DFT results

Task: estimate the HSE06 on r2SCAN geometries result for an O atom (bonded to 3 In and 1 Zn; 3.26 Å from the defect) at interstitial H (charge +1; as a hydroxyl; nearest metals In at 2.3 Å, Zn at 2.4 Å, Zn at 2.4 Å, Ga at 2.7 Å and In at 2.8 Å) in a-InGaZnO$_{4}$ (cooling rate 3 K/ps) (remark: such values missed their lab check; a learned potential made the glass; includes a lasting rearrangement of the glass; the sign means little, as η is near 1).
Answer: quadrupole coupling C_Q of ¹⁷O -1.59 MHz

Task: estimate the r2SCAN with semicore states result for an O atom (bonded to 2 In and 1 Zn at 1.96 to 2.23 Å) in a-In–Ga–Zn–O with cation ratio In:Ga:Zn = 3:1:1 (defect-free, quenched sample 3) (remark: such values missed their lab check; a learned potential made the glass; the sign means little, as η is near 1).
Answer: quadrupole coupling C_Q of ¹⁷O 4.99 MHz

Q: What does HSE06 on r2SCAN geometries give for an O atom (bonded to 1 In and 2 Ga; 3.20 Å from the defect) at interstitial H (charge -1; as a hydroxyl; nearest metals Ga at 2.4 Å, Ga at 2.5 Å, Ga at 2.5 Å, Ga at 2.7 Å and In at 3.3 Å) in a-In–Ga–Zn–O with cation ratio In:Ga:Zn = 1:3:2 (remark: such values missed their lab check; a learned potential made the glass; it may ionize in a larger cell; metals trap two of the electrons, and in HSE06 such forms are almost never as stable as charge +1)?
A: The quadrupole coupling C_Q of ¹⁷O is 6.09 MHz.

Task: estimate the HSE06 on r2SCAN geometries result for an O atom (bonded to 3 Ga at 1.87 to 1.97 Å) in amorphous ternary oxide containing indium and gallium in a mole ratio of 1 to 5 (defect-free, quenched sample 1) (remark: such values missed their lab check; a learned potential made the glass).
Answer: quadrupole coupling C_Q of ¹⁷O 5.75 MHz

Task: estimate the LAK on r2SCAN geometries result for an O atom (neighbours Zn at 1.97 Å (which has 4 O), Zn at 2.01 Å (3 O), Zn at 2.03 Å (4 O), In at 2.17 Å (6 O); 3.1 Å from the defect) at an O vacancy (charge 0; the missing O was bonded to 1 Ga and 2 Zn; nearest metals Ga at 1.5 Å, Zn at 1.6 Å, Zn at 2.0 Å, Zn at 3.5 Å and Zn at 3.6 Å) in amorphous In-Ga-Zn oxide (In:Ga:Zn = 1:1:2) (remark: such values missed their lab check; a learned potential made the glass).
Answer: quadrupole coupling C_Q of ¹⁷O 1.65 MHz and field-gradient asymmetry η 0.82

Task: estimate the LAK on r2SCAN geometries result for an O atom (bonded to 3 Ga at 1.87 to 2.00 Å) in amorphous ternary oxide containing gallium and zinc in a mole ratio of 5 to 1 (defect-free, quenched sample 2) (remark: such values missed their lab check; a learned potential made the glass).
Answer: quadrupole coupling C_Q of ¹⁷O 5.08 MHz

Task: estimate the LAK on r2SCAN geometries result for an O atom (bonded to 2 In and 2 Zn; 2.63 Å from the defect) at an O vacancy holding one H (charge -1; as H on metal; the missing O was bonded to 3 In and 1 Zn; nearest metals In at 2.0 Å, In at 2.1 Å, Zn at 2.3 Å, In at 2.5 Å and Zn at 3.3 Å) in a-In–Ga–Zn–O with cation ratio In:Ga:Zn = 2:1:1 (remark: such values missed their lab check; a learned potential made the glass; it may ionize in a larger cell; metals trap two of the electrons, and in HSE06 such forms are almost never as stable as charge +1; includes a lasting rearrangement of the glass).
Answer: quadrupole coupling C_Q of ¹⁷O -1.44 MHz

Task: estimate the LAK on r2SCAN geometries result for an O atom (neighbours Ga at 1.87 Å (which has 3 O), Zn at 1.98 Å (4 O), In at 2.28 Å (5 O), In at 2.57 Å (6 O); 2.77 Å from the defect) at an O vacancy holding two H (charge 0; as two H on metals; the missing O was bonded to 2 Ga and 1 Zn; nearest metals Zn at 1.9 Å, Ga at 1.9 Å, Ga at 2.1 Å, Ga at 3.0 Å and Ga at 3.1 Å) in amorphous In-Ga-Zn oxide (In:Ga:Zn = 1:1:4) (remark: such values missed their lab check; a learned potential made the glass; includes a lasting rearrangement of the glass).
Answer: quadrupole coupling C_Q of ¹⁷O 1.93 MHz and field-gradient asymmetry η 0.85